Compound	Symmetry	Case	Theory	Remark	Result
Au1 Cu7 N16 P8	I-4	-	B3LYP	-	atomic volume 10.1 Å^3/atom
CaZn2Al2	I4/mmm	(100) surface	DFT (r2SCAN)	-	work function Φ 4.03 eV
B2 O6 Pb2 Zn1	C2/m	-	DFT (r2SCAN)	-	ΔHf -1.93 eV atom⁻¹
scheelite-type BaWO4	I41/a	neutral oxygen vacancy (V(O)), O-rich conditions	DFT (r2SCAN)	-	defect formation enthalpy ΔHf 5.51 eV
ilmenite CdSnO3	R-3	-	r2SCAN+rVV10	-	G-modulus 51 GPa; E-modulus 137 GPa
Ge4 Zr5	P41212	-	DFT (r2SCAN)	-	density ρ 7.13 g/cm³; energy above the convex hull of competing phases -36 meV per atom; E_coh 5.81 eV atom⁻¹; electronic DOS g(EF) 0.57 per eV per atom
Ni3AlO6	P-3m1	-	r2SCAN, with faces that a learned potential relaxed and DFT didn't	-	nanoparticle formation energy ΔEf at a size of 5 nm, using slab models relaxed only with a machine-learned interatomic potential -1.486 eV atom⁻¹
Ag2 As2 Ba1 Mn1 O8	P-3	-	r2SCAN+rVV10	-	G-modulus 31 GPa; E-modulus 83 GPa
SbTeSe4	P2/m	-	r2SCAN+rVV10	-	density ρ 5.79 g/cm³; energy above the convex hull of competing phases 39 meV per atom; E_coh 2.77 eV atom⁻¹; electronic DOS g(EF) 0.38 per eV per atom
Ga1 Hg1 Sb1 Te1	R3m	-	r2SCAN+rVV10	-	density ρ 6.87 g/cm³; energy above the convex hull of competing phases 28 meV per atom; E_coh 2.43 eV atom⁻¹
chalcopyrite AgGaTe2(110) surface	-	-	the study of adsorption in HSE06+D4 (starting from r2SCAN's structures)	at this coverage	ΔE_H* (HSE06+D4) 0.81 eV
wurtsalt ZnZrN2	-	-	DFT (r2SCAN)	-	ΔHf -1.12 eV atom⁻¹